| Crystal | Case | Theory | Remark | Free-surface segregation energy from a substitutional site in bulk Mo (negative if bound) (solute left where the cleavage finds it) [eV] |
|---|---|---|---|---|
| Sb at the Σ9 (114)[1-10] symmetric tilt grain boundary in bcc Mo | one solute atom per 0.84 nm² | r²SCAN | not checked against measurements | -2.76 |